TiNb3Be2B6 (P6/mmm)
functional: r2SCAN
B_0: 256 GPa